Simulation summary

second transition state in the aqueous cleavage of the Si-Si bond of SiH(GeH3)(SiH3)-SiH3 (a cluster model of SiGe) by HF2⁻, 3 further explicit waters, etchant at 1 mol/L, associative path; at this point: Si-Si breaks and 2 H transfers by ωB97M-V/SMD//B3LYP-D4 -> WBI(Si–Si_leaving) 0.08, partial charge on the central Si from IAO population analysis 0.73 e, q_IAO(leaving Si) -0.06 e
amorphous indium-zinc oxide (2:1 In:Zn), O atom (bonded to 3 In; 1.90 Å from the defect) at interstitial H (charge -1; as a hydroxyl; nearest metals In at 2.5 Å, In at 2.8 Å, In at 2.8 Å, In at 3.1 Å and In at 3.4 Å) by r²SCAN (remark: not checked against measurements; a learned potential made the glass; metals trap two of the electrons, and in HSE06 such forms are almost never as stable as charge +1; includes a lasting rearrangement of the glass; without the cell's charged background, about 0.2 eV higher per unit of positive charge; with the core hole its sign may differ) -> ΔEB(O 1s, initial state) with respect to the pristine-film O average -0.29 eV, initial-state ΔBE(O 1s) vs. the same atom without the defect 0.30 eV